CrLiSe2 (11-20) in P-3m1, 10.9 Å film by LDA+U => largest atomic spin magnetic moment 3.434 μB
CdSeTe4Zn4 in Cm, neutral vacant tellurium site (VTe) (site 3 of 4), 30-atom cell by GGA-PBEsol => calculated maximum bandgap in the neighbourhood of the Fermi energy 0.456 eV, calculated ε(lowest unoccupied) − ε(highest occupied) 0.456 eV
Sr2HfAlO6 in Fm-3m by vdW-DF => near-Fermi-level density of states (DOS, window half-width ≈ 0.4 eV) 0.499 states/eV per atom
TaCo6Al5 in Cmmm by GAM => near-Fermi-level density of states (DOS, window half-width ≈ 0.4 eV) 0.523 states/eV per atom, spin polarization P close to the Fermi level 26.68 %, largest atomic spin magnetic moment 0.532 μB
ClO3ScSr2 (100) in P4/nmm, 6.1 Å film by r²SCAN => ionization potential (IP) 4.4 eV
As2GeTe4 in R-3m, substitutional rhenium impurity at the tellurium site (ReTe) (3-fold site), 1 in 16 by SOGGA (remark: doubtful: it includes the strain energy of another functional's geometry) => energy of substitution 1.9 eV
AuCaZn3 (100) in I4mm, 4.1 Å film by r²SCAN => average distance from each atom to its closest neighbor 2.621 angstrom, film thickness t from the outermost nuclear positions 2.853 angstrom, minimum distance between any two atoms 2.530 angstrom
Co2MoTi3 in P4/mmm by DFT-LDA => near-Fermi-level density of states (DOS, window half-width ≈ 0.2 eV) 0.898 states/eV per atom
MgZn2-type Ag2K by vdW-DF3-opt2 => near-Fermi-level density of states (DOS, window half-width ≈ 0.4 eV) 0.271 states/eV per atom
FePtPdNi5 in P4/mmm, Mn substituting for Ni (next to 4 Fe and 8 Ni), 1 in 20 by PET-OMat-S (machine-learned potential) => energy of substitution -0.1 eV
MgZr2, (10-11) slab, about 14 Å thick, with In for the outermost Mg by GGA-PBEsol => work function Φ 3.9 eV
AlCuMg2, (0001) slab, about 13 Å thick (on the ordered crystal's own axes), with Cd for the outermost Mg by vdW-DF3-opt2 => calculated energy gap 0.0 eV
magnesium bismuthide, (0001) slab, about 14 Å thick by GGA-PBEsol => CBM depth below vacuum 4.7 eV
Cl4K2O2Os (101) in I4/mmm, 5.4 Å film by GGA-PBEsol => E_surf 0.1 J/m^2
C5Ta3V2 (100) in C2/m, 13.3 Å film by HSE => work function Φ 4.2 eV
CuF6K2Ni in I4/mmm, substitutional strontium impurity at the potassium site (SrK), 1 in 6 by r²SCAN (remark: doubtful: the cells may be in different spin or electronic states, so their differences needn't come from the stated change) => energy of substitution -2.4 eV
HfCo2B2 in I4/mmm by SevenNet-0 (machine-learned potential) => elastic stiffness c44 84.23 GPa, Hill-averaged Poisson ratio 0.367, aggregate compressional wave velocity VP 5.999 km s⁻¹, transverse sound velocity vt of the polycrystalline aggregate 2.753 km s⁻¹, θD from the mean sound velocity 425.9 K
SrPd4Bi2 in P42/mnm by r²SCAN => volume 21 A^3/atom
AuFe2Pt, (110) slab, about 8 Å thick, with Ag for the outermost Au by DFT-LDA => near-Fermi-level density of states (DOS, window half-width ≈ 0.2 eV) 0.969 states/eV per atom, spin polarization P close to the Fermi level -53.31 %, largest atomic spin magnetic moment 2.924 μB
Al3AuPt2Zr3 in P31m, neutral gold-on-aluminum antisite defect (AuAl), 54-atom cell, from the pure elements by r2SCAN+SOC (remark: doubtful: it includes the strain energy of another functional's geometry) => ΔEf 0.5 eV
NbO8Ti2W in Cmm2, neutral vacant oxygen site (VO) (site 1 of 4), 24-atom cell, from the pure elements by r2SCAN+rVV10 => ΔEf 6.1 eV
AgAl2Au2Ca in P-3m1 by MACE-MPA-0 (machine-learned potential) => heat of formation -0.5 eV per atom
CuNi4Pt5 (110) in P4/mmm, 5.7 Å film by GGA-PBEsol => near-Fermi-level density of states (DOS, window half-width ≈ 0.2 eV) 1.668 states/eV per atom, spin polarization P close to the Fermi level -40.91 %, largest atomic spin magnetic moment 0.852 μB
Nb2ReSe8W in Pmm2, neutral rhenium-on-niobium antisite defect (ReNb) (site 2 of 2), 24-atom cell by r2SCAN+rVV10 => average outward breathing displacement of the defect's nearest neighbours -0.059 angstrom, largest displacement of a host atom 0.062 angstrom